{"compound": "HfZrO4", "space_group": "P21/m", "system": "-0.8% biaxial strain in the (001) plane", "method": "GGA-PBEsol", "lattice parameter a [Å]": 5.112, "length of lattice vector b [Å]": 3.542, "cell parameter along the c axis [Å]": 7.183, "D_calc [g/cm^3]": 8.522, "⟨d_NN⟩ [Å]": 2.065, "distance from zirconium to the closest atom in its first coordination shell [Å]": 2.069}
{"compound": "TiNiAl2", "space_group": "Fm-3m", "system": "at 4.5 GPa", "method": "r²SCAN", "remark": "doubtful", "maximum site-projected spin moment [μ_B]": 1.234}
{"compound": "Sc2AlN3", "space_group": "P-3m1", "method": "CHGNet 0.3.0+D3(BJ) (machine-learned potential)", "lowest ω_opt(Γ) (< 0 if imaginary) [cm^-1]": 140.2}
{"compound": "WMoSe4", "space_group": "P-6m2", "system": "+2% biaxial strain in the (0001) plane", "method": "rev-vdW-DF2", "lowest ω_opt(Γ) (< 0 if imaginary) [cm^-1]": 23.97}
{"compound": "Ta4NbCr3C4", "space_group": "Pm", "system": "+1.8% shear strain between [001] and [010]", "method": "GGA-PBEsol", "calculated electronic band gap [eV]": 0.0}
{"compound": "Si2GeSn", "space_group": "Pmm2", "system": "+3% biaxial strain in the (001) plane", "method": "GGA-PBE", "atomic volume [Å³ per atom]": 26}
{"compound": "Sb2InP3", "space_group": "P-6m2", "method": "WC", "electronic DOS in a window of about ±0.2 eV centered on the Fermi energy [states/eV per atom]": 0.341}
{"compound": "Sb2S3", "space_group": "C2/m", "system": "-3% uniaxial strain along [100]", "method": "revPBE+D3(BJ)", "remark": "doubtful: the k-points may have missed a band edge, or a crossing of bands", "electron effective mass [m₀]": 0.22}
{"compound": "Sr2CaWO6", "space_group": "Fm-3m", "method": "GGA-PBEsol", "lattice parameter a [Å]": 8.248, "D_calc [g/cm^3]": 5.861, "⟨d_NN⟩ [Å]": 2.146}
{"compound": "Ge2Sb2Te5", "space_group": "Cm", "system": "+1.2% uniaxial strain along [001]", "method": "GGA-PBEsol", "maximum distance from Te to its first-shell neighbors [Å]": 3.239, "average lateral strain [%]": -0.171}
{"compound": "B2 NiGa", "system": "-1% biaxial strain in the (110) plane", "method": "SevenNet-0 (machine-learned potential)", "remark": "without LO-TO splitting", "maximum zone-center phonon frequency (no LO-TO splitting) [cm^-1]": 210}
{"compound": "ceria (CeO2)", "system": "+2% uniaxial strain along [110], other dimensions held", "method": "PET-OMat-S (machine-learned potential)", "strain energy [meV per atom]": 4.220, "tension-positive uniaxial stress [GPa]": 4.829}